Calculated properties

AlAs (F-43m), in tension along [211], other stresses relaxed by r²SCAN -> separation of the aluminum–arsenic neighbours most extended by the load at 12.5% applied tensile strain 2.644 Å, separation of the aluminum–arsenic neighbours most extended by the load at 15% applied tensile strain 2.701 Å, separation of the aluminum–arsenic neighbours most extended by the load at 17.5% applied tensile strain 2.768 Å, separation of the aluminum–arsenic neighbours most extended by the load at 20% applied tensile strain 2.857 Å, separation of the aluminum–arsenic neighbours most extended by the load at 22.5% applied tensile strain 2.954 Å